r²SCAN on HSE06 geometries gives interstitial B in BN (F-43m) (charge +2, spin 1/2, about C3v symmetry, nucleus: B with 4 N at 1.53 to 1.60 Å, 2.33 Å from the atom with the most spin, mean of 3 alike) (remark: this charge is never the stable one) a quadrupole coupling eQVzz/h of ¹¹B of 1.00 MHz and a net spin on the atom (in its Voronoi cell) of 0.023 electrons.